Simulation summary

* Zr15VSi16 (Cm): DFT-r2SCAN crystal density 5.57 g/cc, energy above the lowest-energy combination of other phases 36 meV/atom, atomization energy per atom 6.07 eV/atom, density of states at the Fermi level 0.28 per eV per atom
* MnIn3Al8Sb12 (P1): r²SCAN+rVV10 bulk modulus B_0 53 GPa
* MnCo5Ga2 (I4/mmm), (101) slab: DFT-r2SCAN surface formation energy 2.05 J/m²
* K2Bi8Se13 (C2/m): DFT-HSE06 calculated minimum direct band gap 1.51 eV, calculated fundamental gap including spin–orbit effects 0.74 eV [experiment: K2Bi8Se13 (β, P21/m): band gap 0.59 eV (298 K), optical gap 0.54 eV (approximate value, optical)]
* BaPt (P6_3/mmc), (10-10) slab: RPBE adsorption energy of atomic hydrogen at the GGA-RPBE level -0.31 eV
* Ca23Ge4AsO32 (P1): DFT-r2SCAN ΔH_f -2.84 eV/atom
* W2MnB2 (P4/mbm), (111) surface: DFT-r2SCAN surface formation energy 3.46 J/m²
* Hf5ZnSb3 (P6_3/mcm): DFT-r2SCAN calculated band gap 0.00 eV
* Ti7TaC8 (Fm-3m): DFT-r2SCAN bulk modulus B_0 274 GPa
* Ca8Mg8ZrO4(AsO4)7F8 (C2): r²SCANh (remark: the magnetic order is undecided) maximum on-site magnetic moment 0.46 μ_B, μ_0M_s 0.01 T
* ordered In0.5GaAl0.5O3 (C2/c), interstitial Cu (Cu_i): a hydrogen-like model (on r²SCAN's band mass) (remark: a hydrogen-like estimate) donor energy level below the bottom of the conduction band 0.04 eV
* Bi7Zn16InV8O48 (P1): DFT-r2SCAN ΔH_f -1.92 eV/atom
* PdIn16Nb15O48 (P1): r²SCAN+rVV10 crystal density 5.38 g/cc, energy above the lowest-energy combination of other phases 160 meV/atom, atomization energy per atom 5.79 eV/atom, density of states at the Fermi level 0.06 per eV per atom
* BeAlH5 (P21): DFT-r2SCAN volume per atom 8.8 Å³/atom
* BaTaO3 (Pm-3m): r²SCAN+rVV10 bulk modulus B_0 201 GPa
* ordered Hf0.75Ti0.25N (R-3m), (01-18) slab, slab: large: RPBE adsorption energy of atomic fluorine at the GGA-RPBE level -2.466 eV